Computed values

## Ti5Si3 (space group P6_3/mcm), migration of the Cl interstitial, highest-lying saddle configuration for diffusion in 3D, chlorine neighboured by 6 Ti and 2 Si, host silicon dislodged from lattice sites
DFT-r2SCAN results
d_min(Cl-Ti): 2.26 angstrom
d_min(Cl-Si): 2.39 angstrom
d(Cl–V_Si) with the vacancy at the nearest ideal Si site: 0.89 angstrom
jump length of Cl: 3.68 angstrom